First-principles data

formula; case; functional; remark; result
β-Si3N4(0001) with NH2 and NH coverages of 6.0 and 6.0 nm⁻²; "etch step (*N)2ZrF2 + HF(g) + H2O(g) → (*N)ZrF3 + *NH + H2O(g) (HF breaking the Zr-N back bond, with H2O as the proton's relay; once the site has reacted with 1 HF; Zr in place of the reacting Si atom; the site also has a dative bond to *NH; the site also has a dative bond to *NH2), simulation box with 1.50 nm² in-plane area"; HSE06-D3(BJ)//r2SCAN+rVV10; -; "calculated initial thin-slab band gap including surface states 4.49 eV; highest occupied orbital energy of the initial slab on the absolute vacuum scale -5.35 eV; lowest unoccupied level of the slab relative to the vacuum level before reaction -0.86 eV"
gaseous Ru(CO)(N2); name: carbonyl(dinitrogen)ruthenium; PBE0-D3(BJ)//ωB97X-D3(BJ); not checked against measurements; "vertical ionisation energy (VIE) 7.63 eV; adiabatic ionization potential 7.53 eV; electron affinity (vertical) 1.09 eV; adiabatic electron affinity EA_ad 1.24 eV; anion vertical detachment energy 1.26 eV"
gaseous Sc(N(CH3)2)3; partial pressure 10 Pa in 100 Pa of N2; unimolecular rate theory on PBE0-D3(BJ); "the same calculation in ωB97M-V missed its lab check on main-group rates; the vapour is mostly oligomers, which may decompose faster; faster routes may be missing"; "log10 of an upper bound on the total one-step unimolecular decomposition rate by way of monomers in s⁻¹ at 100 °C -19.9; log10 of an upper bound on the total one-step unimolecular decomposition rate by way of monomers in s⁻¹ at 200 °C -10.2; log10 of an upper bound on the total one-step unimolecular decomposition rate by way of monomers in s⁻¹ at 300 °C -3.9; log10 of an upper bound on the total one-step unimolecular decomposition rate by way of monomers in s⁻¹ at 400 °C 0.6; temperature at which an upper bound on the total one-step unimolecular decomposition rate by way of monomers reaches 0.01 s⁻¹ 340 °C"
gaseous RuH2F2; name: difluorodihydridoruthenium; CCSD(T)//ωB97X-D3(BJ); not checked against measurements; "vertical ionisation energy (VIE) 10.88 eV; adiabatic ionisation energy to the rearranged cation 9.05 eV; electron affinity (vertical) 1.49 eV; adiabatic electron affinity EA_ad 1.98 eV; anion vertical detachment energy 2.46 eV"
H interstitial close to the Ge(001)/GeO2 interface; host a-GeO2, depth from interface 1: 1.7 Å, bonded neighbors: 1 O at q = +1, 1 H at q = -1; r2SCAN meta-GGA; "one site in one model; shallow levels aren't counted; its rebonding leaves an atom further out short of a bond; the defect moves or rebonds away from this site; its depth differs with its charge"; "q(EF = E_VBM), Ge 1 e; stable defect charge at the n-type limit of the Ge gap (EF = E_CBM) -1 e"
gas-phase reaction Rh(dmap)3 + H2 → RhH(dmap)2 + Hdmap; dmap: 1-dimethylamino-2-propoxo; transition-state theory on PBE0-D3(BJ); "not checked against measurements; oxidative addition wasn't searched"; "common logarithm of the pseudo-unimolecular rate constant in s⁻¹ at 200 °C with the co-reactant at 100 Pa -1.8; common logarithm of the pseudo-unimolecular rate constant in s⁻¹ at 300 °C with the co-reactant at 100 Pa -0.7; common logarithm of the pseudo-unimolecular rate constant in s⁻¹ at 400 °C with the co-reactant at 100 Pa 0.0"
a-InGaZnO4; "Zn atom (bonded to 4 O; 3.88 Å from the defect) at interstitial H (charge -1; as a hydroxyl; nearest metals Zn at 2.3 Å, Ga at 2.3 Å, In at 2.6 Å, Ga at 2.7 Å and Ga at 3.2 Å)"; LAK on r2SCAN geometries; "such values missed their lab check; a learned potential made the glass; it may ionize in a larger cell; metals trap two of the electrons, and in HSE06 such forms are almost never as stable as charge +1; includes a lasting rearrangement of the glass"; zinc-67 quadrupolar coupling C_Q 44.7 MHz
the reaction Co(PF3)* → Co* + PF3* on Co/Si-terminated CoSi(100) precovered with 15.4 Si per nm²; 1.17 nm² cell; harmonic transition-state theory on RPBE//rev-vdW-DF2; "the surface itself rearranges; the layer rearranges into a higher form than its reference, and a lower one may exist; the barrier may be too high, as the path starts above the reactants' lowest state"; "log₁₀ of the forward rate constant kf (s⁻¹) at 200 °C -1.0; log₁₀ of the forward rate constant kf (s⁻¹) at 300 °C 1.5; log₁₀ of the forward rate constant kf (s⁻¹) at 400 °C 3.3; log10 of the reverse rate constant in s⁻¹ at 300 °C, per site at unit coverages 9.9"
a-InGaZnO (In:Ga:Zn = 2:2:1); "O atom (bonded to 2 In and 1 Ga; 3.88 Å from the defect) at interstitial H (charge +1; as a hydroxyl; nearest metals Ga at 2.3 Å, Ga at 2.5 Å, Ga at 2.6 Å, In at 2.7 Å and In at 3.5 Å)"; HSE06 on r2SCAN geometries; "such values missed their lab check; a learned potential made the glass; includes a lasting rearrangement of the glass"; ¹⁷O quadrupolar coupling constant C_Q 6.82 MHz
SiO2(101) (α-cristobalite, single SiOH: 4.9 nm⁻²); "surface O atom (bonded to Si; accepting an H bond from N, accepting 2 H bonds from O; 0.1 Å below the adsorbate-free surface's top heavy atom) beside reacted HNEtMe (turned into C3H10N (with H from the slab, with no bond to the surface)), 0.61 nm⁻² coverage"; r2SCAN+rVV10; other products may be lower; "bond length d(O-Si) 1.58 Å; shortest HB length rHB (H to acceptor, accepted from O–H) 2.12 Å; H···A distance as acceptor A in N–H···A 1.43 Å"
In-Zn-O in the amorphous phase (In:Zn at. ratio 5:1); "O atom (bonded to 3 In and 1 Zn; to 2 In and 2 Zn without the defect; 2.89 Å from the defect) at an O vacancy holding two H (charge +2; as one H on metal and a hydroxyl; the missing O was bonded to 4 In and 1 Zn; nearest metals Zn at 2.0 Å, In at 2.3 Å, In at 2.6 Å, In at 2.7 Å and In at 2.8 Å)"; r2SCAN meta-GGA; "not checked against measurements; a learned potential made the glass; without the cell's charged background, about 0.2 eV higher per unit of positive charge; with the core hole its sign may differ"; "initial-state O 1s binding energy relative to the average for oxygen in the defect-free film 0.01 eV; O 1s BE shift (initial state only, same atom, defective minus pristine) 0.13 eV"
gaseous GaH2(NEtMe); name: (ethylmethylamido)dihydridogallium; B2GP-PLYP-D3(BJ)//ωB97X-D3(BJ); not checked against measurements; adiabatic ionization potential 7.80 eV